Computed values

According to scalar-relativistic LDA, an isolated neutral Ga–Sr atom pair (pair energy minus the sum of the isolated-atom energies, lowest state found) (remark: not checked against measurements) has an interaction energy (0.25 Å apart) of 11881.3 eV, an interaction energy (0.3 Å apart) of 7624.9 eV, an interaction energy (0.35 Å apart) of 5110.5 eV, an interaction energy (0.4 Å apart) of 3568.3 eV, an interaction energy (0.45 Å apart) of 2541.3 eV and an interaction energy (0.5 Å apart) of 1860.7 eV.
At the scalar-relativistic ωB97M-V level, an isolated neutral Mo–Sn atom pair (pair energy minus the sum of the isolated-atom energies, lowest state found) (remark: not checked against measurements) shows an interaction energy (1.4 Å apart) of 47.43 eV, an interaction energy (1.5 Å apart) of 31.72 eV, an interaction energy (1.6 Å apart) of 20.61 eV, an interaction energy (1.8 Å apart) of 7.917 eV, an interaction energy (2 Å apart) of 2.300 eV and an interaction energy (2.2 Å apart) of -0.025 eV.
At the scalar-relativistic MP2 level, an isolated neutral Cl–K atom pair (pair energy minus the sum of the isolated-atom energies, lowest state found) (remark: not checked against measurements) shows an interaction energy (1 Å apart) of 87.07 eV, an interaction energy (1.1 Å apart) of 57.11 eV, an interaction energy (1.2 Å apart) of 39.10 eV, an interaction energy (1.3 Å apart) of 28.50 eV, an interaction energy (1.4 Å apart) of 20.40 eV and an interaction energy (1.5 Å apart) of 13.87 eV.
According to scalar-relativistic LDA, an isolated neutral H–Sn atom pair (pair energy minus the sum of the isolated-atom energies, lowest state found) (remark: not checked against measurements) has an interaction energy (0.05 Å apart) of 9350.1 eV, an interaction energy (0.07 Å apart) of 5837.1 eV, an interaction energy (0.1 Å apart) of 3390.9 eV, an interaction energy (0.125 Å apart) of 2343.3 eV, an interaction energy (0.15 Å apart) of 1706.5 eV and an interaction energy (0.2 Å apart) of 1014.3 eV.
At the scalar-relativistic PBE0 level, an isolated neutral P–Ag atom pair (pair energy minus the sum of the isolated-atom energies, lowest state found) (remark: not checked against measurements) shows an interaction energy (1.2 Å apart) of 40.72 eV, an interaction energy (1.3 Å apart) of 25.73 eV, an interaction energy (1.4 Å apart) of 16.10 eV, an interaction energy (1.5 Å apart) of 9.775 eV, an interaction energy (1.6 Å apart) of 5.575 eV and an interaction energy (1.8 Å apart) of 0.955 eV.
At the scalar-relativistic ωB97M-V level, an isolated neutral S–Ru atom pair (pair energy minus the sum of the isolated-atom energies, lowest state found) (remark: not checked against measurements) shows an interaction energy (1.2 Å apart) of 36.70 eV, an interaction energy (1.3 Å apart) of 21.16 eV, an interaction energy (1.4 Å apart) of 11.32 eV, an interaction energy (1.5 Å apart) of 5.166 eV, an interaction energy (1.6 Å apart) of 1.381 eV and an interaction energy (1.8 Å apart) of -2.621 eV.
According to scalar-relativistic CCSD(T), an isolated pair of neutral In atoms (lowest electronic state found, relative to the separate atoms) (remark: not checked against measurements) has an interaction energy (1.5 Å apart) of 31.82 eV, an interaction energy (1.6 Å apart) of 20.70 eV, an interaction energy (1.8 Å apart) of 8.556 eV, an interaction energy (2 Å apart) of 3.094 eV, an interaction energy (2.2 Å apart) of 0.594 eV and an interaction energy (2.4 Å apart) of -0.508 eV.
According to scalar-relativistic r2SCAN, an isolated neutral K–Ta atom pair (pair energy minus the sum of the isolated-atom energies, lowest state found) (remark: not checked against measurements) has an interaction energy (0.7 Å apart) of 596.0 eV, an interaction energy (0.8 Å apart) of 361.1 eV and an interaction energy (0.9 Å apart) of 223.9 eV.
According to scalar-relativistic r2SCAN, an isolated pair of neutral Mn and Au atoms (lowest electronic state found, relative to the separate atoms) (remark: not checked against measurements) has an interaction energy (0.3 Å apart) of 10830.9 eV, an interaction energy (0.35 Å apart) of 7182.7 eV, an interaction energy (0.4 Å apart) of 4876.4 eV, an interaction energy (0.45 Å apart) of 3423.4 eV, an interaction energy (0.5 Å apart) of 2471.7 eV and an interaction energy (0.6 Å apart) of 1343.7 eV.
According to scalar-relativistic CCSD(T), an isolated pair of neutral C and Tl atoms (lowest electronic state found, relative to the separate atoms) (remark: not checked against measurements) has an interaction energy (0.2 Å apart) of 7675.8 eV, an interaction energy (0.3 Å apart) of 3130.4 eV, an interaction energy (0.35 Å apart) of 2117.6 eV, an interaction energy (0.4 Å apart) of 1482.6 eV, an interaction energy (0.45 Å apart) of 1071.9 eV and an interaction energy (0.5 Å apart) of 793.6 eV.
According to scalar-relativistic MP2, an isolated neutral H–Y atom pair (pair energy minus the sum of the isolated-atom energies, lowest state found) (remark: not checked against measurements) has an interaction energy (0.6 Å apart) of 65.02 eV, an interaction energy (0.7 Å apart) of 39.21 eV, an interaction energy (0.8 Å apart) of 24.13 eV, an interaction energy (0.9 Å apart) of 14.95 eV, an interaction energy (1 Å apart) of 9.076 eV and an interaction energy (1.1 Å apart) of 5.154 eV.
According to scalar-relativistic Hartree-Fock, an isolated neutral B–Mn atom pair (pair energy minus the sum of the isolated-atom energies, lowest state found) (remark: not checked against measurements) has an interaction energy (1.4 Å apart) of 5.155 eV, an interaction energy (1.5 Å apart) of 3.431 eV and an interaction energy (1.6 Å apart) of 2.209 eV.